Calculated properties

α-Al2O3 [R-3c], Tc on Al's site, charge -1, spin 1/2, about C3 symmetry, nucleus: O with 4 Al at 1.83 to 2.01 Å, 4.4 Å from the atom with the most spin, mean of 3 alike | HSE06 hybrid DFT | Fermi contact hyperfine coupling a_iso of ¹⁷O -1.45 MHz | anisotropic part b of the ¹⁷O hyperfine interaction (A∥ = a_iso + 2b) -0.28 MHz | ¹⁷O nuclear quadrupole coupling e²Qq/h 2.17 MHz | EFG asymmetry parameter η 0.20 | ∫(ρ↑ − ρ↓) dV over the atom's Voronoi cell 0.001 electrons | integrated p spin density inside the atomic PAW sphere 0.001 electrons
free-standing (100) slab of polar orthorhombic (Pca21) Hf0.5Zr0.5O2 with 6 cation layers, polar axis c, Hf and Zr in alternate planes, 1×2 cell, bare, doped with 1 Y for Hf and 1 interstitial H per 51 Å² cell, dopants in the second cation layer at the face with the lower vacuum level before doping | one-shot HSE06 on r2SCAN+rVV10 orbitals and geometries (remark: the same calculation in r2SCAN+rVV10 missed its lab check; includes a move of the H to the surface; the doped film is only metastable with the dopants in the middle) | Y segregation energy relative to the slab centre (negative if favourable) -1.148 eV per Y
non-crystalline In2O3, In atom (bonded to 6 O at 2.10 to 2.35 Å), sample 7, generated by quenching, no defect introduced | HSE06 on r2SCAN geometries (remark: such values missed their lab check, which had only other elements; a learned potential made the glass) | quadrupole coupling constant C_Q of ¹¹⁵In -245 MHz
clean (010) face of orthorhombic NiSi (Pnma, shortest axis b), N atom (bonded to 2 C and Si) of intact adsorbed SiH2(NEt2)2, at a coverage of 0.44/nm² | PBEsol ΔSCF on r2SCAN+rVV10 geometries (remark: not checked against measurements; the thin slab distorts; the surface is metastable, as it has a lower form) | core-level N 1s binding-energy shift (relative to N bonded to 2 C and Si in gaseous SiH2(NEt2)2, after adding the adsorbate-free surface's work function) -0.15 eV
one O atom interacting with a free-standing 1H-MoS2 monolayer containing one V_S on its top face, landing position, incidence from above | r2SCAN+rVV10 | guest z-position relative to the sheet's mid-plane, positive upward 1.04 angstrom | net Bader charge of oxygen -1.04 e | O magnetic moment integrated in the PAW sphere 0.00 μ_B | nearest-neighbour O(guest)–Mo(sheet) separation 2.07 angstrom | largest atomic shift in the 2D host lattice 0.07 angstrom | M_tot (spin) 0.00 μ_B
ZrC [Fm-3m], cobalt diffusion by exchange with a vacancy, at a C lattice site with a paired C vacancy, rich limits bounded by the pure elements or by spontaneously forming vacancies, no competing compounds included | r2SCAN meta-GGA (remark: this method missed its lab check; diffusion in real samples may be far faster) | activation energy for diffusion including vacancy formation in the zirconium-rich limit 2.16 eV | activation energy for diffusion including vacancy formation in the carbon-rich limit 3.30 eV
ZnInGaO4 [R3m], W on Ga's site, ordered model, charge +3 | PBEsol (partly with r2SCAN force constants) + T-matrix (remark: not checked against measurements; the defect's scattering is probably a little low; a charged defect's resonance can depend on the cell's size; the real, disordered material conducts heat much less well) | lowest resonance frequency in phonon scattering from the phase shifts, including broad resonances 2.4 THz
a-InGaZnO (In:Ga:Zn = 1:4:1), O atom (bonded to 1 In, 2 Ga and 1 Zn; 2.59 Å from the defect) at an O vacancy (charge 0; the missing O was bonded to 1 In, 2 Ga and 1 Zn; nearest metals Ga at 1.5 Å, Zn at 1.7 Å, Ga at 2.3 Å, In at 2.3 Å and Ga at 3.5 Å) | r2SCAN meta-GGA (remark: such values missed their lab check; a learned potential made the glass) | oxygen-17 quadrupolar coupling C_Q 0.86 MHz | EFG asymmetry parameter η 0.72
interstitial H in amorphous In-Si oxide (In:Si = 5:1), Fermi level at the conduction band minimum, against ½H2 | r2SCAN meta-GGA (remark: a learned potential made the glass; not checked against measurements) | σ(E_f) over sites, q = +1 0.25 eV | std. dev. of ΔE_f among defect sites (charge state -1, only hydride sites kept at -1) 0.23 eV
reaction Ru(acac)2(CO)2(g) + 3 [AlH(CH3)2]2(g) → RuAl6(s) + 2 CH3CCC(CH3)O(g) + 2 CO(g) + H2(g) + 10 CH3(g) + 2 CH4(g) + 2 H2O(g), acac: acetylacetonate | rev-vdW-DF2 (remark: this method missed its lab check, putting depositions too far uphill) | electronic energy change of the reaction, ΔE 22.29 eV | ΔG at 200 °C with each gas at 1 bar 10.87 eV | ΔG at 300 °C with each gas at 1 bar 8.72 eV | ΔG at 400 °C with each gas at 1 bar 6.59 eV
ZrSiO4 [I41/amd], Pb on Zr's site | r2SCAN with HSE06 band edges | max. stable charge state q 0.00 e | lower end of the stable charge-state range -2 e
a-InGaZnO (In:Ga:Zn = 1:1:2), O atom (bonded to 1 In, 2 Ga and 1 Zn; to 2 Ga and 1 Zn without the defect; 2.90 Å from the defect) at interstitial H (charge +1; as a hydroxyl; nearest metals Zn at 2.4 Å, Zn at 2.4 Å, Zn at 2.5 Å, In at 2.7 Å and Zn at 2.8 Å) | r2SCAN meta-GGA (remark: not checked against measurements; a learned potential made the glass; includes a lasting rearrangement of the glass; without the cell's charged background, about 0.2 eV higher per unit of positive charge; with the core hole its sign may differ) | initial-state contribution to the O 1s binding energy shift from the average over O atoms in the defect-free film 0.16 eV | initial-state contribution to the O 1s binding energy shift, referenced to the same atom with no defect present 0.22 eV
monoclinic HfO2 [P21/c], (Cu_i–Sr_Hf) defect complex, charge +2, spin 1/2, about C1 symmetry, nucleus: Hf with 7 O at 2.02 to 2.29 Å, 3.93 Å from the atom with the most spin | HSE06 hybrid DFT (remark: the isotropic part lacks core polarization) | principal component of A(¹⁷⁷Hf) with the smallest absolute value 3.71 MHz | principal component of A(¹⁷⁷Hf) with the second-largest magnitude 3.76 MHz | largest-magnitude principal value of the ¹⁷⁷Hf hyperfine tensor 12.9 MHz
initially unpassivated 4H-SiC(11-20) with 1.9 nm⁻² adsorbed H, 1.07 nm² supercell | r2SCAN+rVV10 | total number of ruptured back bonds in the cell 0
second transition state in the aqueous cleavage of the Si-C bond of Si(OH)3-CH2F (a cluster model of a low-k film, as made or after a plasma) by F⁻, 3 further explicit waters, etchant at 1 mol/L, associative path; at this point: Si-C breaks and H transfer | ωB97M-V/SMD//B3LYP-D4 | Wiberg bond order (WBO) of the silicon–carbon bond to the leaving group 0.15 | intrinsic atomic orbital partial charge on the central silicon atom 1.95 e | IAO charge q(C) of the leaving atom -0.52 e
As–As bonded As dangling bond with two further Ga back-bonds, close to the Al2O3-on-As-terminated GaAs(001) interface, 1.6 Å into the GaAs from interface 2, the lower As-terminated (001) face of GaAs against Al2O3, total charge 0, reaction: As-H + H′2 → As-H′ + HH′ | r2SCAN meta-GGA (remark: one path at one site in one model; an end point may not be fully relaxed; the climb out of an intermediate well exceeds this barrier; more than one step, with one saddle converged; not checked against measurements) | forward activation energy 0.67 eV